| Crystal | System | Method | Remark | Bader charge of the attacked Al [e] | Bader charge of the leaving N [e] |
|---|---|---|---|---|---|
| glassy AlN | reaction Al-N + CH3OH → Al-OCH3 + H-N of one molecule with one Al-N bond, in the pristine host without the molecule, for one 1.87 Å bond chosen as representative, with 4 N around the target Al and 3 Al around the leaving N, at 110° and 114° to the bond | r2SCAN+rVV10 | a learned potential made the glass | 2.41 | -2.34 |